Computed values

formula  space group  theory  remark  Ga₅N₃As₂–Al₅N₃As₂ mixing energy (C2 endmembers as reference) [meV atom⁻¹]
Al3Ga2N3As2  C2  r2SCAN+D3(BJ)  doubtful: it includes the strain energy of another functional's geometry  33.84